| Crystal | Symmetry | Method | Result |
|---|---|---|---|
| Sc6IrAu5 | Cmmm | DFT (r2SCAN) | small-sphere absorption in water over the 400–700 nm range 26 μm²/μm³; small-sphere absorption in water over the 700–1350 nm range 7.9 μm²/μm³ |
| Ti4GeBi2 | I4/mcm | DFT (r2SCAN) | Ti-site μ_spin magnitude (incl. SOC) 0.53 μB |